When a surface Ru atom (bonded to 6 Al and 4 Ru, and to C and O of the adsorbate; 0.1 Å above the adsorbate-free surface's top heavy atom) beside intact adsorbed EtCOOH on RuAl(110) (clean surface) (surface coverage 1.00 nm⁻²) is calculated with PBEsol ΔSCF on r2SCAN+rVV10 geometries (remark: its lab check passed, but had no case like this; its calibration, in a metal, may not carry over), the core-level Ru 3d5/2 binding energy (from the Fermi level, calibrated to one measured line) is 279.14 eV. We ran r2SCAN ΔSCF on r2SCAN+rVV10 geometries on a surface Ru atom (bonded to 9 Ru, and to Cl and Ti of the adsorbate; 1.2 Å below the adsorbate-free surface's top heavy atom) beside intact adsorbed TiCl4 on Ru(0001) slab with an ordered (2×2) overlayer of O adatoms in threefold hcp positions (¼ monolayer) (surface coverage 0.99 nm⁻²) (remark: its lab check passed, but had no case like this; partly dissociated, with a bond stretched by over 18%; at best metastable, as a reacted form is lower; a bond of the surface opens) and found that its core-level Ru 3d5/2 binding energy (from the Fermi level, calibrated to one measured line) is 279.79 eV, its core-level Ru 3d5/2 binding-energy shift (relative to the substrate's own line) is -0.21 eV, its initial-state part of the Ru 3d5/2 shift (relative to the substrate's own line) is -0.20 eV and its final-state (screening) part of the Ru 3d5/2 shift (relative to the substrate's own line) is -0.01 eV.